r2SCAN+U predicts that Sr5W3O14 in P21/c has a net magnetization of 0.00 μ_B/atom.
r2SCAN meta-GGA gives cubic SrTiO3 a net magnetization of 0.00 μ_B/atom.
r2SCAN+rVV10 predicts that Mg5Ag5Sb in P3m1 has a net magnetization of 0.00 μ_B/atom.
r2SCANh predicts that RbNaAl2(CN2)4 in P21212 has a net magnetization of 0.00 μ_B/atom.
r2SCAN+U predicts that W3TeO12 in R-3 has a net magnetization of 0.00 μ_B/atom.
r2SCAN+rVV10 predicts that CaSnN2 in I41/amd has a net magnetization of 0.00 μ_B/atom.
r2SCAN meta-GGA gives Ti3ON in R-3 a net magnetization of 0.00 μ_B/atom.
r2SCAN meta-GGA gives Sc3NiH4 in P4/mmm a net magnetization of 0.00 μ_B/atom.